DFT results

At the r2SCAN+rVV10//rev-vdW-DF2 level, C2H5* dissociation into CH3* and CH2* on Mo(111) (remark: not checked against measurements) shows a ΔE_rxn (species adsorbed separately) of -0.12 eV.